Computed values

| Crystal | Space group | Theory | Result | measured |
|---|---|---|---|---|
| orthorhombic KMnCl3 | No. 62 | r2SCAN+U | calculated electronic band gap 4.11 eV | - |
| NaPtSi | P213 | r²SCAN | theoretical density 6.28 g/cm³; E_hull (compound itself excluded from the hull) 113 meV/atom; cohesive energy per atom 4.32 eV/atom; N(EF) 0.46 per eV per atom | - |
| orthorhombic CrUS3 | No. 62 | r²SCAN | theoretical density 6.48 g/cm³; E_hull (compound itself excluded from the hull) -16 meV/atom; cohesive energy per atom 5.07 eV/atom; N(EF) 0.61 per eV per atom | density 6.5 g/cm³ (ScYS3 type, single crystal, directly measured, not X-ray density) |
| cubic CrPtSb | No. 216 | r²SCAN | shear modulus μ 34 GPa; modulus of elasticity 93 GPa | - |
| orthorhombic CoMnN2 | No. 33 | r²SCAN | site magnetic moment (max.) 2.34 μB; net magnetization 0.00 T; magnitude of the spin polarization at the Fermi level 100 % | - |
| orthorhombic MgGeF6 | No. 33 | r²SCAN | atomic volume 11.3 Å^3/atom | - |
| triclinic MnWO5 | No. 2 | r2SCAN+rVV10 | theoretical density 7.34 g/cm³; E_hull (compound itself excluded from the hull) 55 meV/atom; cohesive energy per atom 5.90 eV/atom | - |
| rhombohedral Y2Te3 | No. 166 | r2SCAN+rVV10 | atomic volume 34.6 Å^3/atom | - |